Simulation summary

- silicon in Fd-3m, cubic, relaxed [111] tensile loading at a fixed hydrostatic pressure of −2 GPa, stress and strain measured from equilibrium at that pressure: r2SCAN meta-GGA relative change in volume ΔV/V_0 under 15% tensile strain 12.3 %, relative change in volume ΔV/V_0 under 17.5% tensile strain 14.6 %, relative change in volume ΔV/V_0 under 20% tensile strain 16.9 %